{"compound": "polar orthorhombic (Pca21) ZrO2 with Al on 6.25% of the cation sites and compensating vacancies on 1.56% of the O sites", "system": "film orientation (111), biaxial strain -1%, one Zr30Al2O63 SQS, switching path: uniform, via Pbcm, oxygen through the cation planes", "method": "GGA-PBEsol", "remark": "the same calculation in r2SCAN+rVV10 missed its lab check; the polar phase is strongly distorted; real films switch at far lower fields", "forward intrinsic coercive field (maximum-slope estimate from the switching path) [MV/cm]": 15.9, "intrinsic coercive field from the maximum slope of the switching path, backward [MV/cm]": 13.2}